crystal, case, method, remark, solution energy (taking up wurtzite InN and giving off wurtzite GaN) [eV per In], change on doping in the vacuum-level step (face near the dopants minus far face) [eV]
"unsupported w-GaN(101̄0) film (P6_3mc, 6 cation layers)", "2×1 cell, bare, doped with 1 In for Ga per 33 Å² cell, dopants in the outermost cation layer", r²SCAN on r²SCAN+rVV10 geometries, not checked against measurements, 0.135, -0.52